First-principles data

At the rev-vdW-DF2 level, the reaction Rh(acac)(cod)* → Rh(cyclo[CCH2CH2CHCHCH2CH2CH])(acac)* + H* on Rh(211) precovered with 4.5 Si per nm² (1.78 nm² cell, acac: acetylacetonate, cod: 1,5-cyclooctadiene) shows a C-H distance in the transition state (breaking bond) of 1.51 Å, a magnitude of the transition state's imaginary frequency (rigid slab) of 858 cm-1, a net Bader charge on the adsorbate in the transition state of -1.03 e and a zero-point correction to the forward barrier of -0.21 eV.
According to r2SCAN+rVV10, the band of the skeletal bend at C bonded to three C and Ru (mixed with the skeletal bend at Ru bonded to five C and two O; the 4th highest in wavenumber of 4 such; one mode per cell) at the reacting site after the step O-H* + Ru(EtCp)(dmpd) → O-Ru(dmpd)* + EtCpH (dmpd = 2,4-dimethylpentadienyl) on α-cristobalite SiO<sub>2</sub>(101) with a single-silanol density of 4.9 nm⁻² (1.6 nm² cell) (remark: such values missed their lab check in r2SCAN+rVV10; the product may have lower forms) has a harmonic wavenumber of 439 cm-1 and a harmonic wavenumber with D in place of H of 371 cm-1.
At the r2SCAN+rVV10 on rev-vdW-DF2 geometries level, an ordered monolayer of the thiol C12H23F3S (R-SH → RS* + ½ H2, R = 12,12,12-trifluorododecyl) on bare Al(111) (3.63 molecules per nm², 1 per cell) (remark: not checked against measurements) shows a work function of the uncoated surface of 4.17 eV.
According to DFT (r2SCAN), Cd-substituted wurtzite ZnO (8.33% cation-site substitution) ((0001) film at +2% biaxial strain, one quasi-random Zn44Cd4O48 cell, single domain) (remark: not checked against measurements) has an elastic constant C11 of 196 GPa, an elastic constant C12 of 116 GPa, an elastic constant C13 of 104 GPa, an elastic constant C33 of 169 GPa and an elastic constant C44 of 40 GPa.
According to RPBE + transition-state theory with a kT/h prefactor, a threefold-coordinated Si atom with one dangling bond and three Si neighbours, near the interface between HfSiO<sub>4</sub> and Si(001) (0.6 Å into the Si from interface 1, the upper (001) face of Si against HfSiO4, total charge 0, reaction: Si• + H2S → Si-SH + H) (remark: one path at one site in one model; a route with other bond changes is lower; the released atom ends up bonded, not free; an end point may not be fully relaxed; more than one step, with one saddle converged; not checked against measurements) has a log10 of the zero-point-corrected reverse rate per second (at 125 °C) of 10.0 and a log10 of the zero-point-corrected reverse rate per second (at 400 °C) of 11.4.
At the PBEsol on HSE06 geometries level, the Al-Si pair (Al<sub>Ge</sub>–Si<sub>Ge</sub>) in α-quartz GeO<sub>2</sub> (charge 0, spin 1/2, about C1 symmetry, nucleus: O with 1 Ge at 1.82 Å and 1 Al at 1.87 Å, with the most spin) (remark: HSE06, which gave the structure, may spread the hole too far) shows an isotropic ¹⁷O hyperfine coupling a of -19.2 MHz, an axial ¹⁷O hyperfine coupling b (A∥ = a + 2b) of -80.5 MHz, a quadrupole coupling eQVzz/h of ¹⁷O of -6.35 MHz and a net spin on the atom (in its Voronoi cell) of 0.546 electrons.
According to DD-PBE0, H_i in a-Ga-Zn-O (Ga:Zn = 1:2) (28 sampled sites that can trap electrons, Fermi level at the conduction band minimum) (remark: a learned potential made the glass) has a share of sites whose stable charge is +1 of 18 %.
According to binary-encounter-Bethe (BEB) theory on G0W0 levels//ωB97X-D3(BJ), gaseous AlMe(OH2) (name: aqua(methyl)aluminium) (remark: not checked against measurements) has an electron-impact ionization rate coefficient (Maxwellian electrons, kT = 2 eV) of 1.6e-15 m³/s, an electron-impact ionization rate coefficient (Maxwellian electrons, kT = 3 eV) of 7.1e-15 m³/s, an electron-impact ionization rate coefficient (Maxwellian electrons, kT = 5 eV) of 2.8e-14 m³/s and an electron-impact ionization rate coefficient (Maxwellian electrons, kT = 10 eV) of 1e-13 m³/s.